DFT results

Al₂C₃GaZr₆ in C2/m; optB88-vdW; calculated E_gap 0.00 eV